Computed values

substitutional Zn at the Ir site 2.3 Å below the Al/Ir-terminated IrAl(110) surface by rev-vdW-DF2 (remark: this method missed its lab check on pure metals) -> E_sub (Zn replacing Ir, solid Zn and Ir as references) 1.39 eV, impurity segregation energy, E(this site) − E(same site type 4.4 Å deep) -0.59 eV
O substituting for one Ru atom 2.3 Å beneath the stepped Ru(10-15) surface, O relaxes off the site by rev-vdW-DF2 (remark: this method missed its lab check on pure metals; metastable, as the impurity lies over 1 eV lower away from the site) -> incorporation energy of O in place of Ru (vs. gaseous H2O less H2 for O, crystalline Ru for the removed atom) 3.26 eV, impurity segregation energy, E(this site) − E(same site type 3.9 Å deep) -0.35 eV
As_Si in PtSi(011) (Si termination, depth 1.9 Å), axes b < a < c by RPBE on rescaled rev-vdW-DF2 geometries (remark: the same calculation in rev-vdW-DF2 missed its lab check on pure metals; metastable, as the impurity lies lower away from the site) -> substitution energy of As for Si (As referenced to gas-phase AsH3 minus 3/2 H2, Si to solid Si) 0.69 eV, impurity segregation energy, E(this site) − E(same site type 5.1 Å deep) -0.10 eV
substitutional C at the Si site 0.3 Å below the Ni/Si-terminated NiSi(111) surface, axes b < a < c by r2SCAN+rVV10 on rescaled rev-vdW-DF2 geometries (remark: the same calculation in rev-vdW-DF2 missed its lab check on pure metals) -> substitutional defect formation energy (μ_C from gaseous CH4 minus 2 H2, μ_Si from bulk solid Si) 3.81 eV, impurity segregation energy, E(this site) − E(same site type 4.9 Å deep) -0.70 eV
Sb in place of one Ru atom 4.3 Å below the Al-terminated RuAl(100) surface by rev-vdW-DF2 (remark: this method missed its lab check on pure metals) -> substitution energy of Sb for Ru (Sb referenced to gas-phase SbH3 minus 3/2 H2, Ru to solid Ru) 0.14 eV
single N dopant replacing a host atom 4.4 Å under the Ir(111) surface, N relaxes off the site by RPBE on rescaled rev-vdW-DF2 geometries (remark: the same calculation in rev-vdW-DF2 missed its lab check on pure metals) -> substitution energy of N for Ir (N referenced to gas-phase NH3 minus 3/2 H2, Ir to solid Ir) 4.73 eV
As in place of one Si atom 2.7 Å below the Si-terminated IrSi(011) surface, axes b < a < c by rev-vdW-DF2 (remark: this method missed its lab check on pure metals) -> substitution energy of As for Si (As referenced to gas-phase AsH3 minus 3/2 H2, Si to solid Si) 0.35 eV
Cl_Si in ZrSi2(021) (Si termination, depth 0.4 Å), axes c < a < b by RPBE on rescaled rev-vdW-DF2 geometries (remark: the same calculation in rev-vdW-DF2 missed its lab check on pure metals) -> substitution energy of Cl for Si (Cl referenced to gas-phase HCl minus ½ H2, Si to solid Si) -0.61 eV, impurity segregation energy, E(this site) − E(same site type 5.3 Å deep) -2.90 eV
single Mo dopant replacing a host atom 4.5 Å under the Ti(0001) surface by RPBE on rescaled rev-vdW-DF2 geometries (remark: the same calculation in rev-vdW-DF2 missed its lab check on pure metals; magnetic, but relaxed without spin; run without spin, though it may be magnetic) -> E_sub (Mo replacing Ti, solid Mo and Ti as references) 0.48 eV
Cu_Si defect in the topmost plane of the Si-terminated (111) surface of NiSi2 by r2SCAN+rVV10 on rescaled rev-vdW-DF2 geometries (remark: the same calculation in rev-vdW-DF2 missed its lab check on pure metals) -> E_sub (Cu replacing Si, solid Cu and Si as references) 0.59 eV, impurity segregation energy, E(this site) − E(same site type 4.6 Å deep) 0.87 eV
Br substituting for one Ti atom at a depth of 4.7 Å in Si-terminated C54 TiSi2(111), axes a < b < c, Br relaxes off the site by RPBE on rescaled rev-vdW-DF2 geometries (remark: the same calculation in rev-vdW-DF2 missed its lab check on pure metals; the clean surface is partly reconstructed) -> substitution energy of Br for Ti (Br referenced to gas-phase HBr minus ½ H2, Ti to solid Ti) 6.47 eV
substitutional B at the Ti site 5.1 Å below the Si/Ti-terminated Ti5Si3(0001) surface, B relaxes off the site by BEEF-vdW on rescaled rev-vdW-DF2 geometries (remark: the same calculation in rev-vdW-DF2 missed its lab check on pure metals) -> substitution energy of B for Ti (B referenced to gas-phase BH3 minus 3/2 H2, Ti to solid Ti) 2.32 eV
single W dopant replacing a host atom 2.2 Å under the Ta(110) surface by BEEF-vdW on rescaled rev-vdW-DF2 geometries (remark: the same calculation in rev-vdW-DF2 missed its lab check on pure metals) -> E_sub (W replacing Ta, solid W and Ta as references) -0.14 eV, impurity segregation energy, E(this site) − E(same site type 4.6 Å deep) 0.06 eV
P in place of one Mo atom 2.1 Å below the Mo(110) surface by RPBE on rescaled rev-vdW-DF2 geometries (remark: the same calculation in rev-vdW-DF2 missed its lab check on pure metals) -> substitution energy of P for Mo (P referenced to gas-phase PH3 minus 3/2 H2, Mo to solid Mo) 0.40 eV, impurity segregation energy, E(this site) − E(same site type 4.4 Å deep) 0.10 eV
Mo_Nb defect 3.3 Å beneath the Si-terminated (10-12) surface of NbSi2 by RPBE on rescaled rev-vdW-DF2 geometries (remark: the same calculation in rev-vdW-DF2 missed its lab check on pure metals) -> E_sub (Mo replacing Nb, solid Mo and Nb as references) 0.28 eV, impurity segregation energy, E(this site) − E(same site type 4.1 Å deep) -0.03 eV
single Mo dopant replacing a host atom 1.5 Å under the W(100) surface by RPBE on rescaled rev-vdW-DF2 geometries (remark: the same calculation in rev-vdW-DF2 missed its lab check on pure metals) -> E_sub (Mo replacing W, solid Mo and W as references) -0.04 eV, impurity segregation energy, E(this site) − E(same site type 4.6 Å deep) 0.00 eV
Pt in place of one Rh atom 0.8 Å below the Si-terminated MnP-type RhSi(011) surface, axes b < a < c by BEEF-vdW on rescaled rev-vdW-DF2 geometries (remark: the same calculation in rev-vdW-DF2 missed its lab check on pure metals) -> E_sub (Pt replacing Rh, solid Pt and Rh as references) -0.04 eV, impurity segregation energy, E(this site) − E(same site type 3.3 Å deep) -0.23 eV
Ru_Ta defect 0.8 Å beneath the Si-terminated (10-12) surface of TaSi2 by r2SCAN+rVV10 on rescaled rev-vdW-DF2 geometries (remark: the same calculation in rev-vdW-DF2 missed its lab check on pure metals) -> E_sub (Ru replacing Ta, solid Ru and Ta as references) -0.25 eV, impurity segregation energy, E(this site) − E(same site type 4.2 Å deep) -1.00 eV
Ag_Co defect 3.0 Å beneath the Co/Si-terminated (100) surface of CoSi by BEEF-vdW on rescaled rev-vdW-DF2 geometries (remark: the same calculation in rev-vdW-DF2 missed its lab check on pure metals; the clean slab may be magnetic) -> Ag-on-Co substitutional formation energy E_form with chemical potentials from the elemental solids (Co ferromagnetic) 2.83 eV
substitutional As (Ru site, 0.2 Å deep) in Ru/Si-terminated RuSi(110) (CsCl prototype), As relaxes off the site by BEEF-vdW on rescaled rev-vdW-DF2 geometries (remark: the same calculation in rev-vdW-DF2 missed its lab check on pure metals; metastable, as the impurity lies lower away from the site) -> substitution energy of As for Ru (As referenced to gas-phase AsH3 minus 3/2 H2, Ru to solid Ru) 0.75 eV, impurity segregation energy, E(this site) − E(same site type 4.2 Å deep) -2.96 eV
Ge_Al defect 2.1 Å beneath the Al/Co-terminated (110) surface of CoAl by r2SCAN+rVV10 on rescaled rev-vdW-DF2 geometries (remark: the same calculation in rev-vdW-DF2 missed its lab check on pure metals; the slab may have a lower magnetic state) -> E_sub (Ge replacing Al, solid Ge and Al as references) 0.66 eV, impurity segregation energy, E(this site) − E(same site type 4.1 Å deep) -0.27 eV
single Br dopant replacing a host atom 5.4 Å under the Cu(100) surface by rev-vdW-DF2 (remark: this method missed its lab check on pure metals) -> substitution energy of Br for Cu (Br referenced to gas-phase HBr minus ½ H2, Cu to solid Cu) 2.07 eV
Ru in place of one Ni atom 4.4 Å below the Ni-terminated δ-Ni2Si(100) surface, axes b < a < c by r2SCAN+rVV10 on rescaled rev-vdW-DF2 geometries (remark: the same calculation in rev-vdW-DF2 missed its lab check on pure metals; the clean slab may be magnetic) -> Ru-on-Ni substitutional formation energy E_form with chemical potentials from the elemental solids (Ni ferromagnetic) 0.27 eV
C in place of one Al atom in the top plane of the Al/Sc-terminated Al3Sc(111) surface, C relaxes off the site by RPBE on rescaled rev-vdW-DF2 geometries (remark: the same calculation in rev-vdW-DF2 missed its lab check on pure metals; run without spin, though it may be magnetic) -> substitutional defect formation energy (μ_C from gaseous CH4 minus 2 H2, μ_Al from bulk solid Al) 2.97 eV, impurity segregation energy, E(this site) − E(same site type 4.9 Å deep) -0.59 eV
W in place of one Mo atom 0.1 Å below the Mo/Si-terminated tetragonal MoSi2(110) surface by RPBE on rescaled rev-vdW-DF2 geometries (remark: the same calculation in rev-vdW-DF2 missed its lab check on pure metals) -> E_sub (W replacing Mo, solid W and Mo as references) 0.64 eV, impurity segregation energy, E(this site) − E(same site type 4.6 Å deep) 0.19 eV
Ga in place of one Pd atom in the top plane of the Pd(100) surface by r2SCAN+rVV10 on rescaled rev-vdW-DF2 geometries (remark: the same calculation in rev-vdW-DF2 missed its lab check on pure metals) -> substitution energy of Ga for Pd (Ga referenced to gas-phase GaH3 minus 3/2 H2, Pd to solid Pd) -3.71 eV, impurity segregation energy, E(this site) − E(same site type 3.9 Å deep) 0.06 eV
C in place of one Ti atom 2.2 Å below the TiN(100) surface, C relaxes off the site by r2SCAN+rVV10 on rescaled rev-vdW-DF2 geometries (remark: the same calculation in rev-vdW-DF2 missed its lab check on pure metals; metastable, as a structure with a displaced host atom lies over 1 eV lower) -> substitutional defect formation energy (μ_C from gaseous CH4 minus 2 H2, μ_Ti from bulk solid Ti) 8.79 eV
Cu in place of one Si atom 1.9 Å below the Co/Si-terminated CoSi2(110) surface by BEEF-vdW on rescaled rev-vdW-DF2 geometries (remark: the same calculation in rev-vdW-DF2 missed its lab check on pure metals) -> E_sub (Cu replacing Si, solid Cu and Si as references) 1.52 eV, impurity segregation energy, E(this site) − E(same site type 3.8 Å deep) 0.14 eV
substitutional Al at the Ti site 3.1 Å below the Si/Ti-terminated TiSi(210) surface, axes b < c < a by rev-vdW-DF2 (remark: this method missed its lab check on pure metals) -> E_sub (Al replacing Ti, solid Al and Ti as references) 2.48 eV, impurity segregation energy, E(this site) − E(same site type 5.1 Å deep) -0.22 eV
As in place of one Al atom in the top plane of the Al-terminated γ-TiAl(110) surface, indices of the four-atom cell by RPBE on rescaled rev-vdW-DF2 geometries (remark: the same calculation in rev-vdW-DF2 missed its lab check on pure metals) -> substitution energy of As for Al (As referenced to gas-phase AsH3 minus 3/2 H2, Al to solid Al) -1.49 eV, impurity segregation energy, E(this site) − E(same site type 5.5 Å deep) -0.99 eV
Rh substituting for Ta in amorphous Ni50Ta50, mean over sites by PBEsol on r2SCAN geometries (remark: not checked against measurements; a learned potential made the glass; only 2 sites gave a value) -> ΔE_sub, reference: bulk Rh, bulk Ta -0.87 eV
Ru substituting for Ti in amorphous Ti42C17N41, mean over sites by PBEsol on r2SCAN geometries (remark: not checked against measurements; a learned potential made the glass) -> ΔE_sub, reference: bulk Ru, bulk Ti 3.75 eV